crystal; case; method; remark; result
SiH₂Cl₂ adsorbate on a clean TiN(100) substrate; adsorbed as the whole molecule, 0.86 per square nanometre; r2SCAN+rVV10; at best metastable, as a reacted form is lower in r2SCAN+rVV10; "shortest bond from adsorbate Cl to surface Ti 2.64 Å; shortest bond from adsorbate Si to surface N 1.73 Å; largest change in Si-Cl bond length on adsorption 0.179 Å; largest change in Si-H bond length on adsorption 0.064 Å"
AlMeCl2 adsorbed on bare anatase TiO2(101); coverage 0.86 per nm², intact; r2SCAN+rVV10; -; "shortest bond from adsorbate Cl to surface Ti 2.65 Å; shortest bond from adsorbate Al to surface O 1.79 Å; largest change in Al-Cl bond length on adsorption 0.132 Å; largest change in Al-C bond length on adsorption 0.007 Å; largest change in C-H bond length on adsorption 0.004 Å"
SiCl₂ adsorbed on the Si-terminated TiSi(210) surface (b < c < a); -; rev-vdW-DF2; -; "shortest bond from adsorbate Cl to surface Ti 2.59 Å; shortest bond from adsorbate Si to surface Ti 2.42 Å; shortest bond from adsorbate Si to surface Si 2.75 Å; Cl-Si bond length within the adsorbate 2.23 Å"
HCl on Si/Ti-terminated Ti₅Si₃(0001); -; rev-vdW-DF2; the program warned about an electronic state; "shortest bond from adsorbate Cl to surface Ti 2.64 Å; Cl-H bond length within the adsorbate 1.30 Å"
atomic Cl adsorbed on bare TiC(100); coverage 0.82 per nm²; r2SCAN+rVV10; -; shortest bond from adsorbate Cl to surface Ti 2.32 Å
SiMe3Cl adsorbed on bare C54-TiSi2(001); adsorbed as the whole molecule, 0.64 per square nanometre; rev-vdW-DF2; "the thin slab distorts; the surface is metastable, as it has a lower form; at best metastable, as a reacted form is lower in r2SCAN+rVV10"; shortest bond from adsorbate Cl to surface Ti 2.65 Å